Simulation summary

[LDA] niobium(IV) sulfide (NbS2), atomically thin sheet, two monolayers stacked with a 180° twist, sulfur above niobium: density of states within about 0.2 eV of the Fermi energy = 0.855 states/eV per atom, bilayer E_bind per unit area = 0.259 J/m^2
[GGA-PBE] TaS2, sheet: density of states within about 0.2 eV of the Fermi energy = 0.743 states/eV per atom
[LDA (VWN)] ZrTiBr2, atomically thin sheet, parallel bilayer, Br-on-Br stacking: density of states within about 0.2 eV of the Fermi energy = 0.603 states/eV per atom
[PBE+D3(BJ)] HfSTe, atomically thin sheet, bilayer, parallel stacking, Te over S: density of states within about 0.2 eV of the Fermi energy = 0.219 states/eV per atom, bilayer E_bind per unit area = 0.276 J/m^2
[GGA-PBE] NbOS, atomically thin sheet, two monolayers stacked with a 180° twist, oxygen above niobium: density of states within about 0.2 eV of the Fermi energy = 1.177 states/eV per atom
[LDA] vanadium(IV) sulfide (VS2), atomically thin sheet, parallel bilayer, S-on-S stacking: density of states within about 0.2 eV of the Fermi energy = 0.968 states/eV per atom, maximum local spin moment = 0.000 μB
[LDA (VWN)] Ta2SiS2, atomically thin sheet: density of states within about 0.2 eV of the Fermi energy = 0.358 states/eV per atom
[optB88-vdW] titanium(IV) selenide (TiSe2), atomically thin sheet: density of states within about 0.2 eV of the Fermi energy = 0.226 states/eV per atom
[GGA-PBE] iron dibromide (FeBr2), atomically thin sheet: density of states within about 0.2 eV of the Fermi energy = 0.865 states/eV per atom, degree of spin polarisation around EF = -100 %, maximum local spin moment = 3.385 μB